Calculated properties

Q: What does r²SCAN give for a (010)-oriented surface of Cd₂HgSTe₂ [Imm2, #44] (4.5 Å film)?
A: The electron affinity is 4.15 eV.